monoclinic Si2Se3O [C2] / PET-MAD-S 1.6 (machine-learned potential) (remark: doubtful: the cell and its end members may not have kept one structure) / mixing enthalpy with respect to I-42d SiO2 and I-42d SiSe2: 119.1 meV per atom